First-principles data

crystal	case	theory	remark	result
*CH3C(C)CHC(CH2)CH2 → *CH3C(C)CC(CH2)CH2 + *H over Ru(10-15)	-	RPBE//rev-vdW-DF2	not checked against measurements	reaction energy (each species adsorbed separately) 0.15 eV
reaction Mo(CH2CHCH2)Cp(CO)2* + O* → Mo(CH2CCH2)Cp(CO)2* + OH* on Mo(111)	-	RPBE//rev-vdW-DF2	this method puts whole depositions too far uphill	reaction energy (each species adsorbed separately) -1.13 eV
amorphous SiO2 with 4.1 OH/nm²	reaction [C4H10O3P]* + Ru(chd)(CO)3 → [C4H10O3P]Ru(chd)(CO)2* + CO (Ru(chd)(CO)3 = tricarbonyl(1,3-cyclohexadiene)ruthenium) at a full inhibitor layer of butylphosphonic acid (bound by BuPO3H2 + OH* → PC4H10O3* + H2O; 3.4 per nm²), cell footprint 1.45 nm²	optB88-vdW//r2SCAN+rVV10	not checked against measurements; one patch of a glass that a learned potential made; the slab has a lower form	reaction energy (from the separated reactants to the adsorbed products) 0.41 eV; reaction energy (from the separated reactants to the separated products) 0.69 eV
Si(100)-2×1:H, with a single H on every dimer atom	reaction Si-H* + HfCp2Me2 → Si-Hf(C5H5)2Me* + CH4 (HfCp2Me2 = bis(cyclopentadienyl)dimethylhafnium), cell footprint 1.18 nm²	r2SCAN+rVV10	not checked against measurements	reaction energy (from the separated reactants to the adsorbed products) -1.18 eV; reaction energy (from the separated reactants to the separated products) -1.00 eV; desorption energy of the gaseous product 0.17 eV